crystal & method & remark & result \\
\hline
the reaction CH3C(CH)CHC(CH2)CH3* + O* → CH3C(C)CHC(CH2)CH3* + OH* on Ru(0001) & harmonic transition-state theory on r²SCAN+rVV10//rev-vdW-DF2 & the same calculation in rev-vdW-DF2 missed its lab check on barriers & log10 of the forward rate constant in s⁻¹ (200 °C, per site at unit coverages) -1.9; log10 of the forward rate constant in s⁻¹ (300 °C, per site at unit coverages) 0.8; log10 of the forward rate constant in s⁻¹ (400 °C, per site at unit coverages) 2.7; log10 of the backward rate constant in s⁻¹ (300 °C, per site at unit coverages) 3.3 \\
reaction WCp2* + O* → W(Cp)* + cyclo[CH(O)CHCHCHCH]* on W(110) & harmonic transition-state theory on rev-vdW-DF2 & this method missed its lab check on barriers; the saddle is only one stage's, and another may be higher; DFT didn't follow the whole path & log10 of the forward rate constant in s⁻¹ (200 °C, per site at unit coverages) -12.5; log10 of the forward rate constant in s⁻¹ (300 °C, per site at unit coverages) -8.1; log10 of the forward rate constant in s⁻¹ (400 °C, per site at unit coverages) -5.0; log10 of the backward rate constant in s⁻¹ (300 °C, per site at unit coverages) 7.1 \\
decomposition of surface-bound CH3CCCCH3 to surface-bound CH3CCCCH2 and hydrogen adatom on Mo(110) & harmonic transition-state theory on optB88-vdW//rev-vdW-DF2 & the same calculation in rev-vdW-DF2 missed its lab check on barriers & log10 of the forward rate constant in s⁻¹ (200 °C) 7.0; log10 of the forward rate constant in s⁻¹ (300 °C) 8.0; log10 of the forward rate constant in s⁻¹ (400 °C) 8.8; log10 of the backward rate constant in s⁻¹ (300 °C, per site at unit coverages) 6.4 \\
Al(C2H5)F* → AlF* + C2H5* on Al-terminated γ-TiAl(110) & harmonic transition-state theory on rev-vdW-DF2 & this method missed its lab check on barriers & log10 of the forward rate constant in s⁻¹ (200 °C) 7.5; log10 of the forward rate constant in s⁻¹ (300 °C) 8.4; log10 of the forward rate constant in s⁻¹ (400 °C) 9.1; log10 of the backward rate constant in s⁻¹ (300 °C, per site at unit coverages) 12.3 \\
reaction Sc(N(CH3)2)2* → Sc(N(CH3)2)* + N(CH3)2* on Al/Sc-terminated Al3Sc(111) & harmonic transition-state theory on r²SCAN+rVV10//rev-vdW-DF2 & the same calculation in rev-vdW-DF2 missed its lab check on barriers & log10 of the forward rate constant in s⁻¹ (200 °C) 1.3; log10 of the forward rate constant in s⁻¹ (300 °C) 3.5; log10 of the forward rate constant in s⁻¹ (400 °C) 5.1; log10 of the backward rate constant in s⁻¹ (300 °C, per site at unit coverages) 9.5 \\
*CH3NH → *CH2NH + *H on NiSi2(111) (Si-terminated) & harmonic transition-state theory on rev-vdW-DF2 & this method missed its lab check on barriers & log10 of the forward rate constant in s⁻¹ (200 °C) 2.1; log10 of the forward rate constant in s⁻¹ (300 °C) 3.8; log10 of the forward rate constant in s⁻¹ (400 °C) 5.0; log10 of the backward rate constant in s⁻¹ (300 °C, per site at unit coverages) 9.6 \\
SiH3N(CH3)2* dissociation into SiH2N(CH3)2* and H* on the Si-terminated C49-TiSi2(021) surface (a < c < b) & harmonic transition-state theory on RPBE//rev-vdW-DF2 & the surface itself rearranges & log10 of the forward rate constant in s⁻¹ (200 °C) 12.5; log10 of the forward rate constant in s⁻¹ (300 °C) 12.7; log10 of the forward rate constant in s⁻¹ (400 °C) 12.8; log10 of the backward rate constant in s⁻¹ (300 °C, per site at unit coverages) 9.8; log10 of the reaction probability per collision from the gas (300 °C) -6.6 \\
reaction Ti(CH3NCH2)(N(CH3)2)* → Ti(N(CH3)2)* + CH3NCH2* on Al-terminated Al3Ti(110) & harmonic transition-state theory on rev-vdW-DF2 & this method missed its lab check on barriers; the program warned about an electronic state & log10 of the forward rate constant in s⁻¹ (200 °C) -4.6; log10 of the forward rate constant in s⁻¹ (300 °C) -1.5; log10 of the forward rate constant in s⁻¹ (400 °C) 0.6; log10 of the backward rate constant in s⁻¹ (300 °C, per site at unit coverages) 9.9 \\